Relaxed structures from a DFT study of the gas-phase protolysis Si(CH3)3(N(CH3)2) + CH3C(O)OH → Si(CH3)2(N(CH3)2)(OC(CH3)(O)) + CH4

They can include metastable forms and fragments. Learned potentials proposed many of the starting structures.

A free molecule (6 C, 15 H, 1 N, 2 O and 1 Si atoms, singlet), relaxed in ωB97X-D3(BJ):
25
pbc="F F F"
C -2.189 0.161 2.713
H -2.058 -0.381 3.657
H -2.046 1.241 2.873
H -3.211 0.019 2.331
C -1.196 -0.33 1.689
O -0.375 -1.197 1.893
O -1.314 0.299 0.512
Si -0.265 -0.066 -0.798
C -0.574 -1.822 -1.317
H 0.063 -2.095 -2.173
H -1.625 -1.932 -1.629
H -0.388 -2.53 -0.498
C -0.867 1.151 -2.069
H -0.827 2.189 -1.707
H -0.268 1.082 -2.991
H -1.916 0.932 -2.323
N 1.38 0.199 -0.429
C 1.897 1.538 -0.214
H 1.993 1.778 0.864
H 2.898 1.649 -0.67
H 1.239 2.291 -0.67
C 2.237 -0.833 0.128
H 2.367 -0.717 1.219
H 1.81 -1.829 -0.046
H 3.236 -0.799 -0.346

The reactants' complex (7 C, 19 H, 1 N, 2 O and 1 Si atoms, singlet), relaxed in ωB97X-D3(BJ):
30
pbc="F F F"
C 2.256 -0.005 0.506
H 2.169 -1.001 0.966
H 3.101 -0.029 -0.208
H 2.506 0.712 1.307
N 0.996 0.369 -0.135
C 1.083 1.685 -0.767
H 1.424 2.431 -0.03
H 1.794 1.702 -1.617
H 0.093 1.996 -1.126
Si 0.223 -0.931 -1.06
C -1.092 -0.211 -2.162
H -0.669 0.418 -2.96
H -1.646 -1.033 -2.645
H -1.804 0.385 -1.572
C 1.515 -1.805 -2.099
H 1.039 -2.573 -2.729
H 2.032 -1.099 -2.77
H 2.277 -2.306 -1.482
C -0.52 -2.126 0.166
H -1.351 -1.649 0.708
H -0.918 -3.009 -0.359
H 0.215 -2.48 0.905
C -2.474 1.575 3.088
H -2.454 0.727 3.788
H -3.51 1.829 2.832
H -1.989 2.426 3.589
C -1.704 1.217 1.838
O -2.183 1.214 0.722
O -0.435 0.901 2.092
H 0.027 0.67 1.214
